r2SCAN+rVV10//rev-vdW-DF2 predicts that bond scission in adsorbed Si2H6 to give 2 SiH3* on Mo(111) (remark: the same calculation in rev-vdW-DF2 missed its lab check; it probably has a faster way to split) has an E_a from the adsorbed reactant of 0.00 eV and an E_TS relative to the gas-phase reactant of -2.30 eV. r2SCAN+rVV10//rev-vdW-DF2 predicts that the reaction Zn(C2H5)(acac)* → Zn(acac)* + C2H5* on Rh(111) (acac: acetylacetonate) (remark: the same calculation in rev-vdW-DF2 missed its lab check; the slab's lower magnetic state isn't used) has an E_a from the adsorbed reactant of 0.03 eV and an E_TS relative to the gas-phase reactant of -2.99 eV. optB88-vdW//rev-vdW-DF2 predicts that the reaction Ti(CH3)Br3* → TiBr3* + CH3* on Al-terminated γ-TiAl(110) (remark: the same calculation in rev-vdW-DF2 missed its lab check) has an E_a from the adsorbed reactant of 0.62 eV. rev-vdW-DF2 predicts that the reaction Ti(C6H6)2* → Ti(cyclo[CCHCHCHCHCH])(C6H6)* + H* on Si-terminated TiSi(210) (axes b < c < a) (remark: this method missed its lab check) has an E_a from the adsorbed reactant of 0.26 eV and an E_TS relative to the gas-phase reactant of -0.77 eV. RPBE//rev-vdW-DF2 gives AlH2F_ads → AlHF_ads + H_ads on aluminum-terminated Al3Ti(110) an E_a from the adsorbed reactant of 0.39 eV and an E_TS relative to the gas-phase reactant of -0.99 eV. optB88-vdW//rev-vdW-DF2 predicts that the reaction SiH3Cl* → SiH3* + Cl* on Si-terminated Mo5Si3(110) (remark: the same calculation in rev-vdW-DF2 missed its lab check; a lower path, on which other bonds change too, may exist; it probably has a faster way to split) has an E_a from the adsorbed reactant of 1.05 eV and an E_TS relative to the gas-phase reactant of -0.14 eV. rev-vdW-DF2 predicts that the reaction H2O* → OH* + H* on Si-terminated MnP-type RhSi(011) (axes b < a < c) (remark: this method missed its lab check) has an E_a from the adsorbed reactant of 0.30 eV and an E_TS relative to the gas-phase reactant of -0.36 eV. RPBE//rev-vdW-DF2 gives CHNH2(ads) → CHNH(ads) + H(ads) on Si-terminated tetragonal MoSi2(112) (remark: the surface itself rearranges) an E_a from the adsorbed reactant of 1.18 eV.